Computed values

| Crystal | Method | Work of separation per unit area [J/m²] | Shortest interfacial contact distance [Å] | Work function difference (NbAs minus MoP2) [eV] |
|---|---|---|---|---|
| I41md NbAs(101) on Cmc21 MoP2(010), fit 2 | r2SCAN+rVV10 | 1.96 | 2.20 | -0.453 |